First-principles data

monoclinic ZrO2 (P21/c), C on O's site next to Ti on Zr's site, charge -1, spin 1/2, on the O site with 4 Zr at a mean 2.21 Å, about C1 symmetry, nucleus: Zr with 6 O at 2.04 to 2.30 Å and 1 C at 2.35 Å, 2.35 Å from the atom with the most spin
functional: HSE06
remark: hardly checked against measurements for such a metal; this charge is never the stable one; the isotropic part is numerically unsure by about 3 MHz; the isotropic part lacks core polarization
a_iso(⁹¹Zr): -73.4 MHz